Calculations on B at an interstitial site (B_i) in cubic hafnium monocarbide (Fm-3m) (lowest-energy site, B coordinated by 3 C and 1 Hf) with DFT-r2SCAN yield a QTAIM atomic charge q(B) of 0.93 e and a boron atomic volume V from Bader partitioning of 4.2 Å^3. Calculations on an additional boron atom in the amorphous Ru46W28N26 matrix (seeded in the largest open-volume sites and relaxed, site-averaged) with DFT-r2SCAN (remark: a learned potential made the glass) yield a Bader charge of B at rest of 0.77 e, an atomic volume of B at its relaxed site from Bader analysis of 5.8 Å^3, a magnetic moment of B at rest (not at a saddle point) of 0 μ_B and a nearest-neighbour distance from B at its equilibrium position of 1.55 Å.